RPBE//rev-vdW-DF2 gives the reaction 2 CoCp(CO)2(g) + 9 AlH3(N(CH3)3)(g) → Co2Al9(s) + 9 N(CH3)3(g) + 2 CH3CHCH2(g) + 2 C2H4(g) + 4 CO(g) + 17/2 H2(g) (remark: this method missed its lab check, putting depositions too far uphill) a reaction energy from total electronic energies of -4.37 eV, a free energy change of the reaction at 200 °C, 1 bar of each gas of -13.34 eV, a free energy change of the reaction at 300 °C, 1 bar of each gas of -15.21 eV and a free energy change of the reaction at 400 °C, 1 bar of each gas of -17.07 eV. r2SCAN-D4/SMD//B3LYP-D4 gives Si–Si bond cleavage by water in the Si cluster model SiF3-SiH2SiH3 in the aqueous phase (3 further explicit waters, in pure water, associative path) (remark: this method missed its lab check) a reactant-complex free energy at 25 °C, referenced to the free reactants of 18.6 kJ/mol, a free energy of TS1 (Si–O formation with H transfer) relative to the isolated reactants at 25 °C of 44.9 kJ/mol, a Gibbs energy of the addition intermediate at 25 °C measured from the isolated reactants of 1.4 kJ/mol, a relative Gibbs energy of TS2 at 25 °C (Si-Si bond cleavage and 3 H transfers, separated reactants = 0) of 74.8 kJ/mol and a Gibbs free energy of the product complex relative to the separated reactants at 25 °C of -89.9 kJ/mol. G0W0@ωB97X-D3(BJ)//ωB97X-D3(BJ) predicts that gaseous CoCp(CO)(NMe3) (name: carbonyl(cyclopentadienyl)(trimethylamine)cobalt) (remark: not checked against measurements; a ground state's spin is unsure) has a binding energy of occupied level 7 counted down from the HOMO, degenerate levels counted once of 8.1 eV, a binding energy of occupied level 8 counted down from the HOMO, degenerate levels counted once of 8.2 eV, a binding energy of occupied level 9 counted down from the HOMO, degenerate levels counted once of 8.6 eV, a binding energy of occupied level 10 counted down from the HOMO, degenerate levels counted once of 8.8 eV, a binding energy of occupied level 11 counted down from the HOMO, degenerate levels counted once of 9.1 eV and a binding energy of occupied level 12 counted down from the HOMO, degenerate levels counted once of 9.8 eV. DFT-HSE06 predicts that a N dopant on an O site adjacent to a Mg dopant on a Hf site in ordered Hf0.5Zr0.5O2 (Pc) (polar orthorhombic phase, Hf and Zr in alternate (001) planes, charge +2, spin 1/2, on the O site with 2 Hf and 1 Zr at a mean 2.11 Å, about C1 symmetry, nucleus: Zr with 7 O at 2.09 to 2.29 Å, 3.02 Å from the atom with the most spin) (remark: the isotropic part is numerically unsure by about 3 MHz; the isotropic part lacks core polarization) has an isotropic ⁹¹Zr HFCC of -21.3 MHz. HSE06 on r2SCAN geometries gives an O atom (bonded to 4 Zn; 2.91 Å from the defect) at interstitial H (charge +1; as a hydroxyl; nearest metals Zn at 2.5 Å, Zn at 2.6 Å, Zn at 2.6 Å, Zn at 2.7 Å and Zn at 2.7 Å) in amorphous Ga-Zn-O with Ga:Zn = 1:5 (remark: such values missed their lab check; a learned potential made the glass; includes a lasting rearrangement of the glass) a nuclear quadrupole coupling constant C_Q of ¹⁷O of -2.64 MHz. HSE06 on r2SCAN geometries gives an extra Ag atom in amorphous GeSe2 (mean over cells' lowest sites) (remark: not checked against measurements; a learned potential made the glass; the guest binds to a flaw of the glass in some cells; a charge between them is left out, as it didn't stay on the guest) a charge-state transition level (-/+) referenced to the VBM of 0.78 eV. PBEsol ΔSCF on r2SCAN+rVV10 geometries gives a surface Zn atom (bonded to 4 O; 1.1 Å below the adsorbate-free surface's top heavy atom) beside the adsorbed product of the step AlMe2* → AlMe* + Me* (earlier: AlMe3 monomer dissociates at its bond to Me) on pristine wurtzite ZnO(10-10) (coverage 0.75 per nm²) (remark: its lab check passed, but had no case like this; its calibration, in a metal, may not carry over; the product may have lower forms) a Zn 2p3/2 core ionization energy (relative to the vacuum level of the surface with no adsorbate, calibrated using one experimental peak) of 1026.43 eV. a mean-field microkinetic model on RPBE//rev-vdW-DF2 (worse than guessing on published processes) gives thermal ALD of Ru on Ru(10-15) from Ru(dmbd)(CO)3, then O2, then H2 (doses: 10 Pa for 2 s then 100 Pa for 10 s then 100 Pa for 10 s, with 5 s purges, dmbd: 2,3-dimethylbutadiene) (remark: this model missed its lab check; every site acts as a step edge in the model; the precursor already loosens a ligand as it lands; the model has no sink for the precursor's carbon, so any that stays limits growth; etching; that may be false, as this functional puts deposition too far uphill; the outcome rests on a by-product's vapour pressure, which is very unsure; etching may be this functional's error) a net Ru deposition per ALD cycle at 400 °C of -22000 atoms/nm². r2SCAN+rVV10 gives the band of the antisymmetric Mo-F stretch of F bonded to Mo (mixed with the bend of OH bonded to two Al; 2 modes per cell) at the reacting site before the step O-H* + O-MoF5* → (O)2MoF4* + HF (earlier: MoF6 binds at O-H and loses F as HF) on hydroxyl-terminated α-Al2O3(0001) (15.3 μ-OH/nm²) (1.4 nm² cell) (remark: less sure, as it couples to atoms that were held) a weight of the assigned motion in the band of 68 %. DFT-r2SCAN gives a Mn dopant on a Ga site adjacent to a Li dopant on a Ga site in hexagonal GaN (charge -1, Cs symmetry, local vibrational mode: the 3rd highest of 7, mostly of atoms other than the defect's Li, in a phonon gap) (remark: its lab check passed, but had no case like this) a mode frequency (harmonic) of 497 cm^-1, a harmonic mode frequency ω (defect Li as ⁶Li instead of ⁷Li) of 499 cm^-1 and a harmonic vibrational frequency with one ¹⁴N atom 2.02 Å from the defect's Li replaced by ¹⁵N of 491 cm^-1. PBEsol (partly with r2SCAN force constants) + T-matrix and Boltzmann transport gives a Re dopant on a Si site in 3C-SiC (charge +1, 2 unpaired electrons, no free-carrier scattering, 1e20 defects/cm³) (remark: the same calculation in r2SCAN missed its lab check on dopants that give free carriers; leaves out scattering by the defect's spin or reorientation) a mode-averaged phonon scattering rate at 2 THz due solely to defect-induced mass disorder of 4.0 ns⁻¹, a mode-averaged phonon scattering rate at 3 THz due solely to defect-induced mass disorder of 58 ns⁻¹, a mode-averaged phonon scattering rate at 4 THz due solely to defect-induced mass disorder of 740 ns⁻¹, a mode-averaged phonon scattering rate at 6 THz due solely to defect-induced mass disorder of 110 ns⁻¹, a mode-averaged phonon scattering rate at 8 THz due solely to defect-induced mass disorder of 65 ns⁻¹ and a mode-averaged phonon scattering rate at 12 THz due solely to defect-induced mass disorder of 68 ns⁻¹. DD-r2SCAN gives Zr on Si's site next to a vacancy of O in alpha-quartz SiO2 (P3221) (net spin 0 μB at charge +2 and 1 μB at charge +1, in a metastable form at charge +2) (remark: one charge is never the lowest (negative U); such values missed their lab check) an E_em^vert (e⁻ capture, initial q = +2) of 4.27 eV, a vertical absorption energy for exciting an electron from the defect at charge +1 to the conduction band of 9.68 eV, a vertical luminescence energy for valence-band hole capture, initial defect charge +1 of 0.90 eV and a vertical optical ionization energy, hole to the valence band, initial charge state +2 of 6.31 eV. r2SCAN+rVV10 predicts that a neutral In atom on Ga's site in clean GaAs(110), strained by +3.0% in its plane (1.44 nm² cell) has a mean In–host bond length with In in the top atomic layer of 2.61 Å, an average bond distance ⟨r⟩ to the surrounding host atoms for In in the second atomic plane of 2.65 Å, a mean distance from In in the third atomic layer to its bonded host neighbours of 2.63 Å, a ⟨d(In–host)⟩, layer 4 of 2.62 Å and a mean bond length ⟨d(In–host)⟩ for In at a site in the 6th atomic layer of 2.62 Å. CCSD(T) with measured sublimation enthalpies and rev-vdW-DF2's formation energy of the solid gives the reaction Ti(N(CH3)2)3Cp(g) + SiCl4(g) + 8 H2(g) → TiSi(s) + 3 HCN(g) + 8 CH4(g) + 4 HCl(g) a ΔH_298K for the reaction of 0.78 eV. r2SCAN+rVV10 predicts that a free-standing (101) film of 6 cation layers cut from tetragonal (P42/nmc) ZrO2 (indexed on a 3.6 × 3.6 × 5.2 Å cell, with 2 H2O taken up on each face, doped with 1 Ge for Zr per 45 Å² cell, dopants in the second cation layer) (remark: not checked against measurements) has a mean change on doping in the bond vectors of cation layer 1, counted from the face near the dopants of 0.50 Å, a mean change on doping in the bond vectors of cation layer 2, counted from the face near the dopants of 0.28 Å, a mean change on doping in the bond vectors of cation layer 3, counted from the face near the dopants of 0.15 Å, a mean change on doping in the bond vectors of cation layer 4, counted from the face near the dopants of 0.05 Å, a mean change on doping in the bond vectors of cation layer 5, counted from the face near the dopants of 0.02 Å and a mean change on doping in the bond vectors of cation layer 6, counted from the face near the dopants of 0.02 Å. rev-vdW-DF2 gives an ordered monolayer of the thiol C12H10S (R-SH → RS* + ½ H2, R = biphenyl-4-yl) on pristine RuAl(110) (3.99 molecules per nm², 2 per cell) (remark: this kind of calculation missed its lab check; r2SCAN+rVV10's magnetism here may be an artefact; such tilts were far too large) an average cant angle of the tails, measured from the surface normal of 34 degrees. HISS predicts that an O vacancy near the interface of orthorhombic HfO2(100) on amorphous Al2O3 (4.2 Å into the amorphous Al2O3 from interface 1, at a site bonded to 3 Al) (remark: one site in one model; not converged with the cell's size; a lower structure may be missing; the same calculation in HSE06 missed its lab check) has a disproportionation energy U_eff for 2 D^q → D^(q+1) + D^(q−1), q = +1 of -0.18 eV. r2SCAN+rVV10 predicts that the reaction GaCl3(g) → GaCl2* + Cl* (dissociative adsorption; GaCl2 goes to the N atom and Cl to the Al atom) at two top atoms that face each other across a trough (bare Al and bare N) on bare AlN(10-10) surface (1.23 nm² cell) (remark: not checked against measurements) has an E_ads of the unreacted molecule (negative = bound) of -3.98 eV. DD-PBE0 on HSE06 geometries predicts that a N dopant on an O site adjacent to a N dopant on an O site in ferroelectric orthorhombic HfO2 (charge +1, spin 1/2, on the O site with 3 Hf at a mean 2.10 Å and the O site with 3 Hf at a mean 2.10 Å, about C1 symmetry, nucleus: O with 4 Hf at 2.10 to 2.31 Å, 2.52 Å from the atom with the most spin) (remark: the electron may be partly the host's own) has a ¹⁷O A_iso of -3.98 MHz, a ¹⁷O dipolar hyperfine coupling T (A∥ = a_iso + 2T) of -1.57 MHz, a ¹⁷O NQCC of -1.51 MHz and a Voronoi spin population of the atom of 0.007 electrons. rev-vdW-DF2//r2SCAN+rVV10 predicts that the reaction CH4(g) → CH3* + H* (dissociative adsorption; CH3 goes to the In rest atom and H to the In adatom) at an adatom and the nearest rest atom (bare In and bare In) on clean InN(0001)-2×2 with In adatoms (1.30 nm² cell) (remark: r2SCAN+rVV10 missed its lab check on barriers; its electronic state is in doubt; the path was followed in a higher electronic state; the surface has already gained unpaired spins) has an activation barrier relative to the adsorbed state of 1.70 eV and a max(E_j − E_i) over all states i and later states j of the reaction path of 1.70 eV. ωB97M-V/SMD//B3LYP-D4 predicts that the H3PO4-assisted aqueous hydrolysis of the Si-Si bond of Si(OH)F-Si on a cage edge, in a ten-atom silicon cluster model capped with H mimicking a (100) face (3 further explicit waters, etchant at 1 mol/L, associative path) (remark: this method missed its lab check) has an in vacuo electronic energy contribution to the free energy of activation at 25 °C of 9.1 kJ/mol, a solvation part of ΔG_act (continuum model, T = 25 °C) of 17.3 kJ/mol, a ΔZPE‡ at 25 °C of 2.1 kJ/mol, a thermal enthalpy contribution to the Gibbs free energy of activation at 25 °C of -0.7 kJ/mol and a -TΔS term in the Gibbs free energy barrier at 25 °C of 56.0 kJ/mol. DFT-HSE06 predicts that Y on In's site in InAlP2 (P-4m2) has a d_NN(Y–P) at q = 0 of 2.66 Å and an yttrium displacement from the lattice site in the 0 charge state of 0.02 Å. DFT-HSE06 gives V_Si near the interface of HfO2-capped SiO2 on Si(110) (6.5 Å into the Si from interface 4, the lower (110) face of Si against SiO2, at a site bonded to 4 Si) (remark: one site in one model; one charge is only metastable; a nearby site is lower; a lower state of another sort isn't counted; this method missed its lab check) a (+2/+1) charge transition level above the Si VBM of -0.17 eV, a CTL (+2/+1) depth below the Si CBM of 1.29 eV, a trap energy E_T − E_V for the +2/+1 transition, with respect to the a-HfO2 valence band of 2.40 eV, an E_c − E(+2/+1), amorphous HfO2 of 3.16 eV, a trap energy E_T − E_V for the +2/+1 transition, with respect to the a-SiO2 valence band of 3.41 eV and an E_c − E(+2/+1), amorphous SiO2 of 4.07 eV. DFT-HSE06 predicts that an O vacancy near the interface of amorphous La2O3 on amorphous SiO2 (1.6 Å into the amorphous SiO2 from interface 1, at a site bonded to 2 Si) (remark: one site in one model; the defect moves or rebonds away from this site) has a net spin moment, q = +2 of 0.00 Bohr magnetons and a shortest Si-Si distance across the vacancy in charge state +2 of 3.24 Å.